Calculated properties

With DFT (r2SCAN), we obtain for SnPd2Ca2 (#15) a theoretical SOC-corrected band gap of 0.00 eV.